First-principles data

* ZrZn₂/4H-SiC(0001) Schottky contact: r2SCAN with HSE06 band edges (remark: this method failed its lab check) electron barrier 0.87 eV, hole barrier 2.27 eV
* IrO₂(101)–Au(001) interface: r2SCAN+rVV10 work of separation 1.48 J/m², work of adhesion (at most twice the metal's surface energy) 1.48 J/m², contact angle 86 degrees, spacing 1.85 Å
* HfO₂(010) [Pbca] on cubic TaC(100): r2SCAN+rVV10 (remark: this method missed its lab check) static permittivity of the film along the normal 22.7
* In0.5625Al0.1875Ga0.25As0.8125P0.1875/InP on InP(110): HSE06 with spin–orbit coupling electron barrier from the first layer into the second 0.089 eV, hole barrier from the first layer into the second 0.285 eV, calculated first layer's gap 1.010 eV, calculated second layer's gap 1.384 eV